DFT results

1. Ag2MgSiTe4 in I-42m, hole trapped by its own lattice distortion: r2SCAN+rVV10 (remark: no self-trapped carrier was found) E_trap 0.00 eV
2. Sr2WO5 in Pnma, (100) surface plane, terminated by a half-occupied layer of O over Sr: DFT-r2SCAN Δz of surface O (positive away from the slab center) -0.41 Å
3. Y3ScO6 in R-3, (10-11) surface plane, terminated by a half-occupied layer of Y over O and O and, on the other side, terminated by a half-occupied layer of Y over O: DFT-r2SCAN mean specific surface energy 1.50 J/m^2, occupied surface-state level above the bulk VBM 0.70 eV, unoccupied surface-state position below the conduction band edge 1.11 eV, mean surface stress (f_xx + f_yy)/2 (tension positive) 1.2 N/m
4. MgNiSnO4 in Imma, (110) surface plane, terminated by a half-occupied layer of Mg over NiSnO4, from the bulk band edges: DFT-HSE06 E_vac − E_VBM 6.3 eV
5. KLi2AsSe4 in I-42m, Se vacancy, in the growth that favours it most: r2SCAN+rVV10 with HSE06 band edges (remark: further charges may be stable) formation energy (charge +2, Fermi level at VBM) 0.50 eV, formation energy (charge +1, Fermi level at VBM) 0.38 eV, formation energy (charge 0, Fermi level at VBM) 0.74 eV
6. HfO2 (hafnium dioxide) in Pca21, migration of the N interstitial, polar orthorhombic, q=-3: DFT-HSE06 (remark: r2SCAN's barrier changed by -0.35 eV from the smaller supercell to the larger, so it may not be converged in the cell's size) migration energy along [0 0 1] 1.34 eV
7. LuV2O6 in P-1, (100) surface plane, terminated by O over O and V, from the bulk band edges: DFT-HSE06 electron affinity χ 5.1 eV
8. Lu2Ge2O7 in P-1, Er on Lu's site, site 2i at 0.23 0.45 0.24, in the growth that favours it most: r2SCAN with HSE06 band edges midgap formation energy 0.21 eV
9. CaMoO4 (calcium molybdenum oxide) in C2/m, (010) surface plane, terminated by 2 O (out of 6 O) over Ca, a half-occupied layer of Mo, 4 O (out of 6 O) and Ca2Mo2O4: DFT-r2SCAN surface energy σ 0.4 J/m^2
10. Sr2ZnP2 in Cmc21, Zn on P's site, site 4a at 0 0.17 0.72: r2SCAN+rVV10 with HSE06 band edges (remark: further charges may be stable) unpaired electron count at charge +3 0.00, unpaired electron count at charge +1 0.00, unpaired electron count at charge 0 1, unpaired electron count at charge -1 2, unpaired electron count at charge -2 1
11. SrIn2O4 (strontium indium oxide) in Pnma, In vacancy, site 4c at 0.07 0.25 0.39: r2SCAN with HSE06 band edges (remark: further charges may be stable) unpaired electron count at charge +1 0.00, unpaired electron count at charge -2 1, unpaired electron count at charge -3 0.00
12. V2S3 (vanadium sesquisulfide) in P-1, (010) surface plane, terminated by VS2 over V2S2: DFT-r2SCAN local moment on the vanadium atoms nearest the surface 0.99 μ_B
13. theta-CuAl2 in I4/mcm, dilute Ni solute: DFT-r2SCAN (remark: it replaces Cu) enthalpy of dissolution per solute atom at saturation 0.56 eV, change in volume on solute incorporation -2.6 Å³ per solute atom
14. ordered Ta0.0625Nb0.9375 in Cmmm, paired Nb-on-Ta and Ta-on-Nb antisites, charge: 0: DFT-r2SCAN formation energy of a close antisite pair -0.02 eV
15. 4H-carborundum in P63mc, defect pair of F substituting for C and Mg substituting for Si: DFT-HSE06 metastable (+/0) thermodynamic transition level above the valence band edge 1.99 eV, metastable (+/0) thermodynamic transition level below the conduction band edge 1.15 eV, metastable (0/-) thermodynamic transition level above the valence band edge 1.81 eV, metastable (0/-) thermodynamic transition level below the conduction band edge 1.33 eV
16. V3Fe in Pm-3n, (100) surface plane, terminated by V over V2Fe and, on the other side, terminated by V2Fe over V: DFT-r2SCAN mean specific surface energy 2.97 J/m^2, mean surface stress (f_xx + f_yy)/2 (tension positive) 1.4 N/m
17. YNi3Al9 in R32, (0001) surface plane, terminated by a half-occupied layer of Al over 3 Al and 3 Ni: DFT-r2SCAN Δz of surface Al (positive away from the slab center) -0.12 Å
18. Ba5Bi2O9(O2) in C2, (001) surface, ending in half a plane of O over Ba, O and O, from the bulk band edges: DFT-HSE06 electron affinity χ 1.3 eV
19. Cu2PdF8 in C2/m: r2SCAN+rVV10 exfoliation energy per unit area 24.1 meV/Å², per-atom exfoliation energy 82 meV/atom, monolayer ionization potential 8.13 eV, monolayer electron affinity 6.81 eV
20. Mo2C in P-31m, dilute Cr solute: DFT-r2SCAN (remark: it replaces Mo) enthalpy of dissolution per solute atom at saturation 0.28 eV, change in volume on solute incorporation -2.0 Å³ per solute atom, magnetic moment of the solute atom 2.1 μ_B
21. CaSn in Cmcm, (001) surface plane, terminated by CaSn over CaSn: DFT-r2SCAN work function 3.6 eV
22. Mg2Te3O8 in C2/c, (100) surface plane, terminated by O over Te, from the bulk band edges: DFT-r2SCAN electron affinity χ 2.3 eV
23. Ba(OH)2·H2O in Pmc21, (010) surface plane, terminated by OH over 2 H, from the bulk band edges: r2SCAN+rVV10 electron affinity χ 0.9 eV
24. CuTa2(P2O7)3 in P21/c: DFT-r2SCAN atomic volume 13 Å³ per atom